Simulation summary

Calculations on the C_O-La_Hf complex in ferroelectric orthorhombic HfO₂ (charge 0, spin 1/2, on the O site with 4 Hf at a mean 2.18 Å, about C1 symmetry, nucleus: Hf with 6 O at 1.99 to 2.30 Å and 1 C at 2.17 Å, 2.17 Å from the atom with the most spin) with HSE06 hybrid DFT (remark: the electron may be partly the host's own; the isotropic part lacks core polarization) yield a ¹⁷⁷Hf principal hyperfine coupling constant (smallest in magnitude) of 2.62 MHz, a ¹⁷⁷Hf A-tensor eigenvalue of intermediate magnitude of 3.91 MHz and a ¹⁷⁷Hf principal hyperfine coupling constant (largest in magnitude) of 10.6 MHz.